trigonal In4Ga2P3As3 (space group P3m1, no. 156) | LDA | calculated HOMO-LUMO gap: 0.000 eV
Hf2ZrSe6 (space group R-3), sheet, 2 layers | r2SCAN+D3(BJ)-ATM | cleavage energy E_cl: 0.28 J m-2
monoclinic AsSbS3 (space group C2/m, no. 12), neutral Sb vacancy (V_Sb), cell size N_atoms = 30 | HSE06 | calculated maximum bandgap in the neighbourhood of the Fermi energy: 1.162 eV | total magnetic moment per cell: 1 μB | maximum site-projected spin moment: 0.118 μB [observed: AsSbS3 (amorphous): optical gap 1.93 eV (film, 298 K, indirect allowed Tauc fit, as-prepared, optical transmission)]
petříčekite (copper diselenide), neutral interstitial Se (Se_i), Se-rich limit, 24-atom supercell | PBEsol | formation energy: 1.97 eV
willemite-II trisilicon tetranitride, O incorporated on the N sublattice (O_N), on 1 of 16 sublattice sites | RPBE (remark: doubtful: it includes the strain energy of another functional's geometry) | substitution energy E_sub: 1.15 eV
PdNiGe2 (space group Pmn21), (100) surface, 7.1 Å film | PBEsol | average DOS within approximately ±0.4 eV of the Fermi level: 0.487 states/eV per atom
hexagonal TiMoS4 (titanium molybdenum sulfide) (space group P-6m2, no. 187) | optB88-vdW (remark: doubtful) | average DOS within approximately ±0.4 eV of the Fermi level: 0.210 states/eV per atom
tetragonal SiS2 (space group I-42d), (110) surface, 5.7 Å film | PBEsol (remark: doubtful: it includes the strain energy of another functional's geometry) | surface energy: 0.80 J m-2